Simulation summary

When Li₆InSn [P-6m2, No. 187] (in the unit cell of Mg₆InSn) is calculated with PBEsol, the bulk resistivity at room temperature is 56 μΩ cm.
We ran r2SCAN on W2Nb2CN3 [Amm2] (on the lattice of Ta2Nb2CN3) and found that its bulk resistivity at room temperature is 20 μΩ cm.